B3LYP-D4/C-PCM gives the first TS of the aqueous Zr(OH)₃-OZr(OH)₃ + H₂SO₄ reaction (Zr-O bond breaking, cluster model of ZrO₂) (3 further explicit waters, etchant at 1 mol/L, its parts already together, a path on which the metal first binds the new group; at this point: Zr-O forms) a r(Zr–O_leaving) of 2.131 Å, an absolute value of the imaginary frequency of 75 cm⁻¹, an interatomic distance r(Zr-O) for the developing bond of 2.953 Å and an attack angle relative to the bond to the leaving group of 70 °.